Simulation summary

reaction iPr-amd* → CH3CH(CH2)NC(CH3)NCH(CH3)CH3* + H* on Al/Co-terminated CoAl(110), iPr-amd: N,N'-diisopropylacetamidinate by optB88-vdW//rev-vdW-DF2 (remark: not checked against measurements) → reaction energy (each species adsorbed separately) -0.59 eV
capacitor at V = 0 (film: wurtzite Al₀.₆₇Sc₀.₃₃N (0001), both electrodes: TiN (111) with Ti termination), 8 cation planes thick, ordered alloy with zigzag chains of the rarer cation, at -1% biaxial strain, rock-salt TiN strained to fit the film, abrupt single-domain model by PBEsol on r2SCAN+rVV10 geometries (remark: the same calculation in r2SCAN+rVV10 missed its lab check; the electrode is strained by up to 6.5%; includes any change in the interface's bonding) → change in the electron barrier on polarization switching (pointing away from the electrode minus toward it) -1.01 eV